Calculated properties

Compound	Symmetry	Functional	Formation energy [eV/atom]
SnSe2O6	P21/c	PBEsol+D3(BJ)	-1.17